We ran rev-vdW-DF2 on ZnLi₂SiSe₂S₂ (space group C2, monoclinic) and found that its enthalpy of formation is -0.98 eV/atom.

We ran GGA-PBEsol on GaPtLa (space group P6₃/mmc, hexagonal) and found that its enthalpy of formation is -0.98 eV/atom.